Compound, Case, Method, Remark, ¹¹B nuclear quadrupole coupling eQV_zz/h [MHz], Integrated spin magnetization in the atom's Voronoi volume [electrons]
h-BN, "H_i–H_i pair, at the measured lattice, charge +1, spin 1/2, about Cs symmetry, nucleus: B with 3 N at 1.43 to 1.46 Å, 2.95 Å from the atom with the most spin, mean of 2 alike", r2SCAN on HSE06 geometries, this charge is never the stable one, 3.71, 0.008